Computed values

compound	symmetry	case	functional	remark	result
Sr$_{4}$Bi$_{2}$O	P2$_{1}$/m	S$_\text{O}$, 1-in-4 replacement	r2SCAN	-	calculated widest gap in the density of states around E$_{F}$ 0.341 eV; calculated energy separation between the highest filled and lowest empty states 0.341 eV
Cr$_{5}$Fe$_{3}$	Cmmm	(010) facet, d$_{slab}$ = 9.9 Å	r2SCAN	doubtful	net magnetization 1.09 μB/atom